GFN1-xTB (tight binding) run on rhombohedral Sn5Si2Ge3 (R3m) finished: enthalpy of mixing ΔH_mix from the R3m end members SnGe and SnSi = -12.38 meV per atom